Calculated properties

Calculations on the (10-10) facet of BaRh₂Sb [R-3m] (slab thickness = 3.9 Å) with r2SCAN+rVV10 yield a work function of 2.9 eV.
Calculations on the (100) surface of CaY2O2 [I4/mmm] (5.8 Å film) with r2SCAN+D3(BJ) yield a work function of 2.5 eV.
With DFT-HSE06, we obtain for a neutral O interstitial in Sr4TiCoO8 [Cmmm] (28-atom cell) a calculated max. energy gap near EF of 2.123 eV, a calculated E_LUMO − E_HOMO of 2.123 eV and a maximum site-projected spin moment of 0.982 μ_B.
With PBEsol+SOC, we obtain for the (100) surface of CoPdSi [P4/nmm] (3.5 Å film) a magnetic moment of 0.4 μB per atom.
With DFT-PBEsol, we obtain for a neutral Ga vacancy (V(Ga)) in Ti₂Ru₃Ga [P4/mmm] (24-atom cell, chemical potentials of the pure elements) a formation energy E_f of 3.7 eV.
With DFT-HSE06, we obtain for the (010) facet of Ni₃Cu₇ [C2/m] (slab thickness = 5.3 Å) a DOS within ~0.2 eV of EF of 0.315 states/eV per atom.
With DFT-HSE06, we obtain for the (100) facet of Cs₂Tl₃Cl₅ [C2/m] (slab thickness = 20.0 Å) a calculated energy gap of 3.8 eV.
With SevenNet-0 (machine-learned potential), we obtain for SrTeO₄ [C2/c] (remark: without LO-TO splitting) a highest phonon wavenumber at q = 0 (without LO–TO splitting) of 749 1/cm.